Computed values

Crystal  Symmetry  Case  Theory  Remark  Result
Al7BN8  Cm  interstitial Al, in the growth that favours it most  r²SCAN with HSE06 band edges  -  formation energy with Fermi level in mid gap 2.25 eV
Mg3MnNi2  Fd-3m  (111) surface, ending in half a plane of Mn over 3 Mg  DFT (r2SCAN)  -  tensile surface stress averaged over directions 0.8 N/m
rock-salt BaO  -  N on the O site  hybrid DFT (HSE06)  -  transition level above valence band (0/-1) 2.17 eV; transition level below conduction band (0/-1) 1.15 eV
spinel ZnRh2O4  -  Cl on the O site  r²SCAN with HSE06 band edges  -  transition level above valence band (+1/0) 2.27 eV; transition level below conduction band (+1/0) 0.63 eV; transition level above valence band (0/-1) 2.50 eV; transition level below conduction band (0/-1) 0.40 eV
Ca3Al2O6(103) surface  I4/mmm, #139  O-terminated, with Ca beneath and, on the other side, terminated by 2 O, with Al and Ca beneath  DFT (r2SCAN)  -  mean surface energy 1.31 J/m²; filled surface states above valence top 0.37 eV; empty surface states below conduction bottom 0.78 eV; mean tensile surface stress averaged over directions 1.8 N/m
Sr6Al7O16F  I-42d, #122  Cl on the O site, site 16e at 0.07 0.19 0.31, in the growth that favours it most  r²SCAN with HSE06 band edges  -  formation energy with Fermi level at valence band top (charge +1) -1.57 eV; formation energy with Fermi level at valence band top (charge 0) 2.32 eV; formation energy with Fermi level at valence band top (charge -1) 6.49 eV
GaN  -  complex formed by B on the Ga site and Zn on the Ga site  hybrid DFT (HSE06)  -  binding energy (positive if they attract) (B_Ga(0) + Zn_Ga(0) → B_Ga–Zn_Ga(0)) 0.32 eV; binding energy (positive if they attract) (B_Ga(0) + Zn_Ga(-1) → B_Ga–Zn_Ga(-1)) 0.11 eV
AgPdGaO4  Imma  (101) surface, ending in half a plane of Ga over Ag  DFT (r2SCAN)  -  tensile surface stress averaged over directions 0.1 N/m
MgZnSe2  Pmc2_1, #26  Mg-site vacancy, in the growth that favours it most  r²SCAN+rVV10 with HSE06 band edges  -  formation energy with Fermi level at valence band top (charge +3) 1.36 eV; formation energy with Fermi level at valence band top (charge +2) 1.11 eV; formation energy with Fermi level at valence band top (charge 0) 2.47 eV; formation energy with Fermi level at valence band top (charge -1) 3.00 eV; formation energy with Fermi level at valence band top (charge -2) 4.52 eV
Ba3Nb2O2(PO4)4  P-1, #2  K on the Ba site, site 2i at 0.51 0.77 0.41, in the growth that favours it most  r²SCAN with HSE06 band edges  further charges may be stable  formation energy with Fermi level at valence band top (charge 0) 1.23 eV; formation energy with Fermi level at valence band top (charge -1) 2.81 eV
ScAgGe(10-10) surface  P-62m, #189  terminated by half a plane of ScAgGe, with Ag beneath  DFT (r2SCAN)  -  work function 3.95 eV
Li2PtSb(100) surface  F-43m, #216  LiPt-terminated, with LiSb beneath  DFT (r2SCAN)  -  work function 3.33 eV